Computed values

Crystal	Space group	Theory	Formation energy [eV per atom]
orthorhombic PdMg2O4	Cmmm, no. 65	HSE06	-1.79